{"formula": "GaAlNP", "sg": "P3m1", "xc": "PET-OMat-S (machine-learned potential)", "remark": "without LO-TO splitting", "ω_max(Γ) [1/cm]": 643}